At the a model fitted to full electron-phonon transport (PBEsol, on bands fitted to HSE06's) level, NdTlS2 (R-3m) (carriers: electrons) shows a highest direction-averaged electron power factor (PF), modelled by a fit to full matrix elements of 13 μW/(cm K²).
At the a model fitted to full electron-phonon transport (PBEsol, on bands fitted to HSE06's) level, GeSi7C8 (P-4m2) (carriers: electrons) shows a highest direction-averaged electron power factor (PF), modelled by a fit to full matrix elements of 110 μW/(cm K²).
At the a model fitted to full electron-phonon transport (PBEsol, on bands fitted to HSE06's, with spin-orbit coupling) level, GeS2 (I-42d) (carriers: electrons) shows a highest direction-averaged electron power factor (PF), modelled by a fit to full matrix elements of 4.6 μW/(cm K²).
According to a model fitted to full electron-phonon transport (PBEsol, on bands fitted to HSE06's), CuAlS2 (Pna21) has a highest direction-averaged electron power factor (PF), modelled by a fit to full matrix elements of 9.1 μW/(cm K²).
According to a model fitted to full electron-phonon transport (PBEsol, on bands fitted to HSE06's), GaBe2CuS4 (I-4) (carriers: electrons) has a highest direction-averaged electron power factor (PF), modelled by a fit to full matrix elements of 8.7 μW/(cm K²).
According to a model fitted to full electron-phonon transport (PBEsol, on bands fitted to HSE06's, with spin-orbit coupling), ScAgBa2O4 (P4/mmm) has a highest direction-averaged electron power factor (PF), modelled by a fit to full matrix elements of 4.6 μW/(cm K²).
According to a model fitted to full electron-phonon transport (PBEsol, on bands fitted to HSE06's), AlGeSe3 (R-3) (carriers: electrons) has a highest direction-averaged electron power factor (PF), modelled by a fit to full matrix elements of 7.7 μW/(cm K²).
According to a model fitted to full electron-phonon transport (PBEsol, on bands fitted to HSE06's, with spin-orbit coupling), InSe (R3m) (remark: not converged) has a highest direction-averaged electron power factor (PF), modelled by a fit to full matrix elements of 10 μW/(cm K²).
According to a model fitted to full electron-phonon transport (PBEsol, on bands fitted to HSE06's), BaMgZnP2 (P3m1) (carriers: electrons) has a highest direction-averaged electron power factor (PF), modelled by a fit to full matrix elements of 14 μW/(cm K²).
According to a model fitted to full electron-phonon transport (PBEsol, on bands fitted to HSE06's), PrS2H2Br (P21/m) (remark: not converged) has a highest direction-averaged electron power factor (PF), modelled by a fit to full matrix elements of 2.8 μW/(cm K²).
At the a model fitted to full electron-phonon transport (PBEsol, on bands fitted to HSE06's, with spin-orbit coupling) level, SnSi (F-43m) (carriers: both) (remark: not converged) shows a highest direction-averaged electron power factor (PF), modelled by a fit to full matrix elements of 82 μW/(cm K²).
At the a model fitted to full electron-phonon transport (PBEsol, on bands fitted to HSE06's) level, BeAg2GeSe4 (I-4) (carriers: electrons) shows a highest direction-averaged electron power factor (PF), modelled by a fit to full matrix elements of 9.0 μW/(cm K²).